Computed values

formula & symmetry & case & theory & remark & result \\
\hline
monoclinic Hf3PtS6Se2 & C2/m & - & vdW-DF & - & calculated band gap 0.68 eV \\
rhombohedral krypton (Kr) & R-3m & - & vdW-DF3-opt1 & - & volume per atom 42.3 Å3/atom \\
tetragonal Pb4GeS5 & I4 & - & PET-MAD-S 1.6 (machine-learned potential) & - & formation enthalpy -0.59 eV atom⁻¹ \\
trigonal MgY2S3 & P-3m1 & - & PET-OMat-S (machine-learned potential) & - & bulk modulus B 80 GPa \\
Rb2HgSe2 & C2/m & - & r²SCAN & - & volume per atom 39.6 Å3/atom \\
rhombohedral Ti2V2C3 & R3m & - & LAK & - & density of states within about 0.2 eV of the Fermi energy 0.384 states/eV per atom \\
Pt2AsN3 & P21 & - & r²SCAN & - & cell length a 5.125 angstrom; lattice parameter b 5.083 angstrom; c lattice constant 5.885 angstrom; density 11.02 g/cc; ⟨dNN⟩ 1.723 angstrom; conventional unit cell angle β 94.14 ° \\
monoclinic platinum(IV) selenide (PtSe2) & P2_1/c & - & rev-vdW-DF2 & - & formation enthalpy -0.24 eV atom⁻¹ \\
trigonal HfVMo2N4 & P3m1 & - & r²SCAN & - & cell length a 2.886 angstrom; c lattice constant 11.21 angstrom; density 9.804 g/cc; ⟨dNN⟩ 2.151 angstrom; minimum first-shell coordination distance d_min of N 2.080 angstrom; maximum first-shell bond length around nitrogen 2.255 angstrom \\
trigonal Cd3ZnS2Te2 & P3m1 & - & PBEsol & - & cell length a 4.265 angstrom; c lattice constant 14.00 angstrom; density 5.437 g/cc; ⟨dNN⟩ 2.520 angstrom \\
BaAu2AlSn & P4/nmm & at 2 GPa & PET-MAD-S 1.6 (machine-learned potential) & - & volume per atom 23.9 Å3/atom \\
orthorhombic BaCaHg2Bi4 & Imma & - & LDA & doubtful: it includes the strain energy of another functional's geometry & formation enthalpy -0.62 eV atom⁻¹ \\
Co2NiGa & P4/mmm & - & PBEsol & doubtful: the cell is unstable against strain in DFT & second-order elastic constant C44 120.3 GPa; νH 0.355 \\
CoPtAs & P4/nmm & on the lattice of CoNiAs & PBEsol & - & calculated band gap 0.00 eV \\
trigonal NbW4Si3C8 & P3m1 & - & PET-MAD-S 1.6 (machine-learned potential) & without LO-TO splitting & highest Γ-point phonon frequency 760 cm^-1 \\
hexagonal CaLa2Ag6 & P6/mmm & - & PBEsol & - & second-order elastic constant C33 44.77 GPa; second-order elastic constant C44 20.04 GPa; νH 0.364; speed of sound (longitudinal, polycrystalline) 3.174 km/s; transverse sound velocity vt of the polycrystalline aggregate 1.466 km/s; Debye temperature derived from elastic moduli 172.6 K \\
trigonal CoNiCl6 & P-31m & under uniaxial strain of +3% in the [0001] direction & rev-vdW-DF2 & doubtful: the average over energy may be far from the value at the Fermi level itself, and can even change the other way & density of states within about 0.2 eV of the Fermi energy 0.501 states/eV per atom \\
orthorhombic Cu2CdSiSe4 & Ama2 & - & PBEsol & - & lowest optical phonon frequency at Γ (imaginary shown as negative) 40.76 cm^-1 \\
rhombohedral SrAl2PtO6 & R-3 & - & PBEsol & - & k at 193 nm 0.975 \\
rhombohedral Zr3Cr2C2N3 & R3m & - & PBEsol+DMFT & - & calculated band gap 0.00 eV \\
cubic silicon tetrahydride (SiH4) & I-43m & -2.4% biaxial (111) strain at constant perpendicular cell length & LDA & - & hole effective mass (harmonic mean over directions) 0.847 m0; energy relative to the unstrained structure 1.541 meV/atom; mean in-plane stress σ∥ (positive = tensile) -0.723 GPa \\
triclinic Ba2Au4Sn2SeS5Te2 & P1 & constrained to the Ba2Ag4Sn2SeS5Te2 lattice & M06-SX & - & calculated band gap 1.01 eV \\
TiNbAl6 & Cmme & at 6 GPa & PBEsol & - & volume per atom 15.0 Å3/atom \\
rhombohedral CB4Cl6O & R3m & under an applied pressure of 1.5 GPa & HSE06+D3 & doubtful & hole effective mass (harmonic mean over directions) 6.851 m0 \\